Calculated properties

PdTe2 (P-3m1) was studied in r2SCAN+D4, where its net spin moment equals 0.00 μB/atom.